{"formula": "DyO2H", "sg": "P21/m, #11", "xc": "r²SCAN", "remark": "4f levels left out", "calculated Eg (direct) [eV]": 4.73}
{"formula": "ZrHf2O6", "sg": "Pmn21, #31", "xc": "HSE", "calculated Eg (direct) [eV]": 5.49}
{"formula": "FeBaO2", "sg": "Cmcm, #63", "xc": "r²SCAN+U", "calculated Eg (direct) [eV]": 2.47}
{"formula": "ZnLu2SrO5", "sg": "Cmcm, #63", "xc": "HSE", "calculated Eg (direct) [eV]": 4.94}
{"formula": "PtS2Br6", "sg": "P-1, #2", "xc": "HSE", "calculated Eg (direct) [eV]": 2.73}
{"formula": "CsSnI3", "sg": "R-3c", "xc": "HSE", "calculated Eg (direct) [eV]": 0.82}
{"formula": "MnNaF4", "sg": "I41md, #109", "xc": "HSE", "calculated Eg (direct) [eV]": 4.42}
{"formula": "CoNaS2", "sg": "P-3m1, #164", "xc": "r²SCAN", "calculated Eg (direct) [eV]": 1.39}
{"formula": "PaLaBa2O6", "sg": "Fm-3m, #225", "xc": "HSE", "calculated Eg (direct) [eV]": 5.02}
{"formula": "benitoite-type MgKP3O9", "xc": "r²SCAN0", "calculated Eg (direct) [eV]": 8.46, "density [g cm⁻³]": 2.71, "decomposition energy (negative if stable) [meV atom⁻¹]": -10}
{"formula": "LuBO3", "sg": "Cmc21", "xc": "r²SCANh", "calculated Eg (direct) [eV]": 4.57, "density [g cm⁻³]": 7.83, "decomposition energy (negative if stable) [meV atom⁻¹]": 193, "experiment": "LuBO3 (phase not stated): density 6.9 g/cm³"}
{"formula": "Tl3BrF2", "sg": "Cmcm, #63", "xc": "HSEsol", "calculated Eg (direct) [eV]": 3.94, "density [g cm⁻³]": 7.06, "decomposition energy (negative if stable) [meV atom⁻¹]": 18}
{"formula": "magnesium fluorosilicate", "sg": "Fm-3m, #225", "xc": "GGA-PBE", "calculated Eg (direct) [eV]": 7.31}
{"formula": "full-Heusler TiRu2Ge", "xc": "HSE", "calculated Eg (direct) [eV]": 0.91}
{"formula": "ordered Ba0.2Sr0.8O", "sg": "C2/m, #12", "xc": "HSEsol", "calculated Eg (direct) [eV]": 4.30, "density [g cm⁻³]": 5.42, "decomposition energy (negative if stable) [meV atom⁻¹]": 16}
{"formula": "α-BiB3O6", "sg": "C2", "xc": "HSE", "calculated Eg (direct) [eV]": 5.81, "density [g cm⁻³]": 4.73, "decomposition energy (negative if stable) [meV atom⁻¹]": -7, "experiment": "density 4.9 g/cm³"}